Simulation summary

Within DFT-HSE06, Ca₂CdPAs (Cmc2₁, #36) is found to have an average electron effective mass of 0.17 m0.
The point defect Au_Zn× in LaYAuZn (F4̄3m, #216) (32-atom cell, from the pure elements) was studied in r2SCAN+SOC, where its formation energy equals -1.21 eV.
The (100) surface of Rb2K2OBr2 (I4/mmm) (10.3 Å film) was studied in r2SCAN+D4, where its computed energy band gap equals 1.35 eV.
ordered PbS₀.₂Se₀.₄Te₀.₄ (C2/m, #12) was studied in DFT-PBEsol (remark: doubtful: it relaxed to a cell whose proportions differ from the given one's by over 8%), where its elastic stiffness constant C13 equals 39.67 GPa, its elastic stiffness constant C33 equals 71.80 GPa, its elastic stiffness constant C44 equals 46.90 GPa, its isotropic Poisson ratio (VRH) equals 0.261, its polycrystalline P-wave velocity equals 3.290 km s⁻¹ and its transverse acoustic velocity v_T in polycrystalline form equals 1.872 km s⁻¹.
Within DFT-r2SCAN, the (110) surface of Y3Cu4Si2 (C2/m) (7.6 Å film) is found to have a density of states within about 0.2 eV of the Fermi energy of 0.584 states/eV per atom.
Within SevenNet-0 (machine-learned potential), the point defect Al_Sn in NbSnS₂Se₂ (P3̄m1, #164) (1 in 4) (remark: doubtful: it includes the strain energy of another functional's geometry) is found to have a ΔE_sub of -1.58 eV.
Within DFT-PBEsol, K₂LiHgF₆ (Fm3̄m, #225) is found to have a density of 4.593 g/cc, an average nearest-neighbor distance of 2.205 Å, a lattice parameter a of 8.330 Å and an average distance from K to its 12 nearest neighbors of 2.946 Å.
Within MACE-MPA-0 (machine-learned potential), Fe6Ge2P (P-62m) is found to have a ΔE_f of -0.20 eV/atom.
The (010) facet of CaAs₂ (P2₁/m, #11) (7.5 Å film) was studied in DFT-PBEsol, where its computed energy band gap equals 0.00 eV.
Within DFT-r2SCAN, Cd substituting for Ca in Ca4GeP (P4/mmm) (1 in 16) is found to have a ΔE_sub of 1.21 eV.
Within rVV10, the point defect C_Ge in orthorhombic CuGeO₃ (Pmma, #51) (1 in 6) (remark: not the ground state) is found to have a computed E_gap (HOMO-LUMO) of 0.108 eV.
Within DFT-HSE06, the (100) facet of CaFeSn₃ (I4mm, #107) (4.7 Å film) is found to have a net magnetization of 0.47 μB per atom.
Within r2SCAN+rVV10, the point defect Br_S (site 1 of 4) in ordered Hf₀.₅Zr₀.₅NbS₄ (C2/m, #12) (1 in 16) is found to have a density of states within about 0.4 eV of the Fermi energy of 0.259 states/eV per atom.
The point defect Cl_O in Y₂BiO₂ (I4/mmm, #139) (1 in 10) was studied in DFT (LDA), where its density of states within about 0.4 eV of the Fermi energy equals 0.120 states/eV per atom.
The (001) facet of Au₂Cu₃Al₂ (C2/m, #12) (18.9 Å film) was studied in DFT-r2SCAN, where its workfunction equals 4.40 eV.
Al substituting for Cu in Cu6MnO8 (I4/mmm) (1 in 12) was studied in r2SCAN+rVV10 (remark: doubtful: the result may have an error that comes from the set-up or the analysis), where its largest on-site spin moment equals 3.621 Bohr magnetons.